First-principles data

| formula | space group | theory | calculated band gap [eV] |
|---|---|---|---|
| Rb2AgTaTe4 | No. 70 | r2SCAN+rVV10 | 1.68 |